First-principles data

r2SCAN meta-GGA predicts that C-site S at the Si core of the vacancy-type Frank partial dislocation in carborundum [P6_3mc] (polytype 4H, Burgers vector b = 1/4[0001], line sense ⟨11-20⟩, fault lying in (0001), best core structure located, defects 12.3 Å apart along the core) (remark: not checked against measurements) has a (+2/0) transition level above the bulk valence band maximum for the defect at the dislocation core of 1.32 eV, a (+2/+1) transition level above the bulk valence band maximum for the defect in bulk material of 2.11 eV and a (+1/0) transition level above the bulk valence band maximum for the defect in bulk material of 2.38 eV.